Computed values

Calculations on Ni3PdO6 (space group R3) with r2SCAN+U yield a root-mean-square displacement of Ni along one axis at 0 K of 0.036 Å, a root-mean-square displacement of Pd along one axis at 0 K of 0.028 Å and a root-mean-square displacement of O along one axis at 0 K of 0.051 Å.